Simulation summary

- Li₃Tl₂Br₅ [C2/m], biaxially strained by +0.5% in the (001) plane: r²SCAN (remark: without LO-TO splitting) highest Γ-point phonon frequency 342 cm⁻¹
- Ba4N2HBr [R-3m], -1.5% biaxial strain in the (0001) plane: r²SCAN cell volume per atom 26 A^3/atom